First-principles data

formula; space group; system; theory; remark; theoretical band gap [eV]
Rh2AgAuP4O16; C2/m, No. 12; -; DFT-HSE06; -; 0.00
B4P2AsSb(010); Cm, No. 8; 6.7 Å film; DFT-HSE06; -; 1.24
MgS2; Pa-3, No. 205; -; TM; -; 2.70
Ag2Cr2SnS6; C2/m; (110) surface, 10.3 Å film; DFT-HSE06; -; 1.70
Y2Ni2Ga; Immm, No. 71; -; BEEF-vdW; -; 0.00
La5AuSn2; Pbam, No. 55; -; WC; -; 0.00
TiTaNiAu; P4mm, No. 99; -; DFT-r2SCAN; -; 0.00
MgAg2SiTe4(100); I-42m, No. 121; 6.3 Å film; TASK; doubtful: the cells may differ in a second way, such as a distortion that only some of them made, so their differences needn't come from the stated change; 2.72
Ta5Au(100); Cmmm, No. 65; 5.1 Å film; HISS; -; 0.00
Pd2Ni; -; slab cut parallel to the (001) plane, about 12 Å thick ({110} on the underlying cubic axes), with Pt for the outermost Pd; DFT-HSE06; -; 0.00
Ag2Cu3; -; (101) film, about 8 Å thick; HSE12; -; 0.00
Zr4NiCu; I422; (100) surface, 13.1 Å film; DFT-PBEsol; -; 0.00
Li3LaAs2(10-10); P-3m1, No. 164; 18.7 Å film; DFT-HSE06; -; 0.76
ordered LaGa0.5Al2.5; Amm2, No. 38; -; DFT-HSE06; -; 0.00
lithium azide (LiN3); C2/m, No. 12; -; DFT-HSE06; -; 4.97
InAlS2; I4/mcm; (100) surface, 11.7 Å film; SCAN+rVV10; -; 0.00
Sc2HfGa; -; (110) film, about 9 Å thick (on the ordered crystal's own axes), with Al for the outermost Ga; DFT-HSE06; -; 0.00
TiGeO4(100); C2/m, No. 12; 4.7 Å film; HSE12s; -; 3.90
CaH2F4; Fddd; -; DFT (LDA); -; 7.30
WVO4; Pmn21, No. 31; -; DFT-HSE06; -; 0.00
TaCrAlC; P-6m2, No. 187; -; HSE12s; -; 0.00
NbCoSi; P4/nmm; -; DFT-HSE06; -; 0.00
Y4AuAl3; P4/mmm; (110) surface, 10.1 Å film; DFT-HSE06; -; 0.00
Fe3PtNi2; -; slab cut parallel to the (110) plane, about 7 Å thick (on the ordered crystal's own axes), with Mn for the outermost Fe; DFT-HSE06; -; 0.00
NbPd; -; (101) film, about 9 Å thick ({111} on the underlying cubic axes), with Mn for the outermost Nb; SCAN+rVV10; -; 0.00
LaCoSb2(101); P4/nmm, No. 129; 11.9 Å film; DFT-PBEsol; -; 0.00
Nb2CoIr5; I4/mmm; -; DFT-HSE06; -; 0.00
MgAuZn2(100); I4/mmm, No. 139; 8.1 Å film; DFT-r2SCAN; -; 0.00
LaAuZn2Ge(100); I4mm, No. 107; 8.5 Å film; DFT-HSE06; -; 0.00
BaIrAlO6(11-20); P312, No. 149; 5.1 Å film; DFT-PBEsol; -; 0.84
RhPSe; P213, No. 198; -; DFT-r2SCAN; -; 1.38
WMoO6; Pm; -; DFT-HSE06; -; 2.75